{"compound": "amorphous SiO2 film surface with an areal OH density of 4.1/nm²", "system": "reaction O-H* + Y(MeCp)3 → O-Y(MeCp)2* + MeCpH (Y(MeCp)3 = tris(methylcyclopentadienyl)yttrium), surface cell area 1.45 nm²", "method": "HSE06-D3(BJ)//r²SCAN+rVV10", "remark": "not checked against measurements; one patch of a glass that a learned potential made; the slab has a lower form", "reaction energy with the products still adsorbed, referenced to the separated reactants [eV]": -1.79, "net reaction energy with reactants and products at infinite separation [eV]": -0.91, "ΔE, separated reactants → separated products, annealed surface [eV]": -1.40, "energy of desorption of the volatile product [eV]": 0.88}
{"compound": "clean W(110)", "system": "reaction Hf(NMe2)4 → C8H23HfN4* + H* (by C-H scission; Hf(NMe2)4 = tetrakis(dimethylamido)hafnium) at a full inhibitor layer of imidazole (bound by imidazole → C3H3N2* + ½ H2; 6.1 per nm²), less one molecule per cell,, surface cell area 1.48 nm²", "method": "rev-vdW-DF2//r²SCAN+rVV10", "remark": "not checked against measurements; a product has no bond to the surface, and might desorb; the inhibitors move aside, over an unknown barrier", "reaction energy with the products still adsorbed, referenced to the separated reactants [eV]": -0.12}
{"compound": "amorphous MoO3 slab with a surface OH density of 4.1 per nm², modeling the native oxide on molybdenum", "system": "reaction O-[C4H12NSi]* + Hf(NMe2)4 → O-Hf(NMe2)3* + [C4H12NSi]NMe2 (Hf(NMe2)4 = tetrakis(dimethylamido)hafnium) at a full inhibitor layer of bis(dimethylamino)dimethylsilane (bound by SiMe2(NMe2)2 + H* → SiC4H12N* + C2H7N; 2.0 per nm²), surface cell area 1.46 nm²", "method": "rev-vdW-DF2//r²SCAN+rVV10", "remark": "not checked against measurements; one patch of a glass that a learned potential made", "net reaction energy with reactants and products at infinite separation [eV]": -0.07}
{"compound": "amorphous HfO2 film surface with an areal OH density of 6.7/nm²", "system": "reaction [C6H6N]* + Hf(NO3)4 → NO3* + [C6H6N]Hf(NO3)3 at a full inhibitor layer of aniline (bound by aniline + OH* → C6H6N* + H2O; 4.2 per nm²), surface cell area 1.19 nm²", "method": "HSE06-D3(BJ)//r²SCAN+rVV10", "remark": "not checked against measurements; one patch of a glass that a learned potential made", "reaction energy with the products still adsorbed, referenced to the separated reactants [eV]": -0.76, "net reaction energy with reactants and products at infinite separation [eV]": 0.95}
{"compound": "clean Cu(111)", "system": "reaction MoO2(acac)2 → C10H13MoO6* + H* (by C-H scission; MoO2(acac)2 = bis(acetylacetonato)dioxomolybdenum), surface cell area 1.48 nm²", "method": "RPBE//r²SCAN+rVV10", "remark": "not checked against measurements", "reaction energy with the products still adsorbed, referenced to the separated reactants [eV]": 1.69}
{"compound": "amorphous Al2O3 with 7.2 OH per nm²", "system": "reaction O-H* + MoO2Cl2 → O-MoO2Cl* + HCl at a full inhibitor layer of octylphosphonic acid (bound by OctPO3H2 → OctPO3H2*; 4.5 per nm²), less one molecule per cell,, 1.11 nm² cell", "method": "ωB97M-V//r²SCAN+rVV10", "remark": "not checked against measurements; one patch of a glass that a learned potential made; the reference layer relaxed to a lower form; the slab has a lower form", "net reaction energy with reactants and products at infinite separation [eV]": 0.20}
{"compound": "clean C54-TiSi2(001)", "system": "reaction C6H6N* + H2 → aniline + H* at a full inhibitor layer of aniline (bound by aniline → C6H6N* + H*; 4.5 per nm²), surface cell area 1.57 nm²", "method": "rev-vdW-DF2//r²SCAN+rVV10", "remark": "r2SCAN+rVV10 missed its lab check on layers' densities and losses; other bonds change too; the slab has a lower form", "reaction energy with the products still adsorbed, referenced to the separated reactants [eV]": -0.24, "net reaction energy with reactants and products at infinite separation [eV]": 1.37, "energy of desorption of the volatile product [eV]": 1.61}
{"compound": "amorphous WO3 with 4.1 OH per nm² (a model of tungsten's native oxide), carrying the product of O-H* + Ru(C6H6)(chd) → O-Ru(C6H6)(chd·H)*", "system": "reaction Ru(C6H6)(chd·H)* + H2 → Ru(chd·H)(H2)* + C6H6 (with the co-reactant's H-H bond parted), 1.46 nm² cell", "method": "r²SCAN+rVV10", "remark": "not checked against measurements; one patch of a glass that a learned potential made", "net reaction energy with reactants and products at infinite separation [eV]": 0.20}
{"compound": "hexagonal-phase La2O3(0001) hydroxylated to 10.0 OH groups/nm²", "system": "reaction O-H* + HfCp(NMe2)3 → O-Hf(C5H5)(NMe2)2* + HNMe2 (HfCp(NMe2)3 = (cyclopentadienyl)tris(dimethylamido)hafnium), surface cell area 1.20 nm²", "method": "ωB97M-V//r²SCAN+rVV10", "remark": "not checked against measurements; the slab has a lower form; the surface has many forms, and lower ones may exist", "reaction energy with the products still adsorbed, referenced to the separated reactants [eV]": -1.94, "net reaction energy with reactants and products at infinite separation [eV]": -1.79, "energy of desorption of the volatile product [eV]": 0.15}
{"compound": "amorphous Ta2O5 surface with 4.7 OH per nm², after dissociative adsorption Ru(chd)(CO)3 → Ru(chd)(CO)2* + CO", "system": "reaction Ru(chd)(CO)2* + H2 → Ru(chd)(CO)2(H2) (which leaves the surface), surface cell area 1.27 nm²", "method": "ωB97M-V//r²SCAN+rVV10", "remark": "not checked against measurements; one patch of a glass that a learned potential made; the precursor's own reaction is doubtful; the slab has a lower form", "reaction energy with the products still adsorbed, referenced to the separated reactants [eV]": -0.30, "net reaction energy with reactants and products at infinite separation [eV]": 0.70, "energy of desorption of the volatile product [eV]": 1.00}
{"compound": "pristine TiN(100)", "system": "reaction [C4H9S]* + MoO2(acac)2 → acac* + [C4H9S]MoO2(acac) (MoO2(acac)2 = bis(acetylacetonato)dioxomolybdenum) at a full inhibitor layer of butanethiol (bound by BuSH → C4H9S* + ½ H2; 5.6 per nm²), less one molecule per cell,, surface cell area 1.78 nm²", "method": "optB88-vdW//r²SCAN+rVV10", "remark": "not checked against measurements; other bonds change too; the reference layer relaxed to a lower form", "net reaction energy with reactants and products at infinite separation [eV]": 0.82}
{"compound": "clean Ru(0001)", "system": "reaction [C6H8]H* + RuO4 → [C6H8]ORuO2(OH)* at a full inhibitor layer of 1-hexyne (bound by BuCCH → C6H9* + ½ H2; 6.3 per nm²), surface cell area 1.57 nm²", "method": "r²SCAN+rVV10", "remark": "not checked against measurements", "reaction energy with the products still adsorbed, referenced to the separated reactants [eV]": -1.54}
{"compound": "pristine TiC(100)", "system": "reaction C4H9S* → C4H9* + S* at a full inhibitor layer of butanethiol (bound by BuSH → C4H9S* + H*; 2.5 per nm²), surface cell area 1.21 nm²", "method": "optB88-vdW//r²SCAN+rVV10", "remark": "r2SCAN+rVV10 missed its lab check on layers' densities and losses; a product that is written as adsorbed lies loose; the products may lie far above their lowest places", "reaction energy ΔE, products in the adsorbed state [eV]": 0.61}
{"compound": "Mo(110), with half a layer of O in threefold hollows (2×1)", "system": "reaction [C6H6N]* + MoO2Cl2 → Cl* + [C6H6N]MoO2Cl at a full inhibitor layer of aniline (bound by aniline → C6H6N* + ½ H2; 3.9 per nm²), less one molecule per cell,, 1.82 nm² cell", "method": "r²SCAN+rVV10", "remark": "not checked against measurements", "net reaction energy with reactants and products at infinite separation [eV]": 0.44}
{"compound": "H-terminated Ge(100)-(2×1), one H per surface dimer atom", "system": "reaction Ge-H* + MoO2Cl2 → Ge-Cl* + MoHO2Cl, surface cell area 1.28 nm²", "method": "HSE06-D3(BJ)//r²SCAN+rVV10 with a ωB97M-V cluster correction", "remark": "not checked against measurements", "reaction energy with the products still adsorbed, referenced to the separated reactants [eV]": -0.15, "net reaction energy with reactants and products at infinite separation [eV]": 0.47, "energy of desorption of the volatile product [eV]": 0.62}
{"compound": "(OH + H)/Si(100)-(2×1) (1 OH and 1 H per dimer, all OH on the same side of the row)", "system": "reaction Ru(tmm)(CO)3 → Ru(tmm)(CO)2* + CO (Ru(tmm)(CO)3 = tricarbonyl(trimethylenemethane)ruthenium), surface cell area 1.18 nm²", "method": "rev-vdW-DF2//r²SCAN+rVV10", "remark": "not checked against measurements", "reaction energy with the products still adsorbed, referenced to the separated reactants [eV]": 0.82, "net reaction energy with reactants and products at infinite separation [eV]": 1.02, "energy of desorption of the volatile product [eV]": 0.20}
{"compound": "2×1 reconstruction of the Si0.5Ge0.5 (100) surface terminated with one hydrogen per dimerized atom", "system": "reaction Ge-H* + SiCl4 → Ge-SiCl3* + HCl, surface cell area 1.22 nm²", "method": "optB88-vdW//r²SCAN+rVV10", "remark": "not checked against measurements; one random arrangement of the alloy; other bonds change too", "reaction energy with the products still adsorbed, referenced to the separated reactants [eV]": -0.07, "net reaction energy with reactants and products at infinite separation [eV]": 0.14, "energy of desorption of the volatile product [eV]": 0.21}
{"compound": "bare cubic TaN(100), distorted", "system": "reaction Hf(NMe2)4 → C8H23HfN4* + H* (by C-H scission, on the surface's metal atoms; Hf(NMe2)4 = tetrakis(dimethylamido)hafnium) at a full inhibitor layer of bis(dimethylamino)dimethylsilane (bound by SiMe2(NMe2)2 → SiC4H12N* + C2H6N*; 1.3 per nm²), 1.54 nm² cell", "method": "r²SCAN+rVV10", "remark": "not checked against measurements; a product has no bond to the surface, and might desorb; its electronic state is in doubt; the ideal slab's distortion is peculiar to this cell", "reaction energy with the products still adsorbed, referenced to the separated reactants [eV]": 0.08}
{"compound": "Co native oxide surface model: wurtzite CoO(0001), 5.7 OH/nm², all bridging", "system": "reaction HfCl4 → HfCl3* + Cl* at a full inhibitor layer of 3-hexyne (bound by hexyne + H* → C6H11*; 2.8 per nm²), surface cell area 1.40 nm²", "method": "rev-vdW-DF2//r²SCAN+rVV10", "remark": "not checked against measurements; in the adsorbed product the ligand only bridges to the surface; this method nearly closes the oxide's gap", "reaction energy with the products still adsorbed, referenced to the separated reactants [eV]": -0.42}
{"compound": "H/4H-SiC(0001) (one H on every first-layer Si)", "system": "reaction Si-H* + HfCp(NMe2)3 → Si-Hf(C5H5)(NMe2)2* + HNMe2 (HfCp(NMe2)3 = (cyclopentadienyl)tris(dimethylamido)hafnium), surface cell area 0.98 nm²", "method": "optB88-vdW//r²SCAN+rVV10", "remark": "not checked against measurements; on the hexagonally stacked one of this polytype's two terraces", "net reaction energy with reactants and products at infinite separation [eV]": 0.74}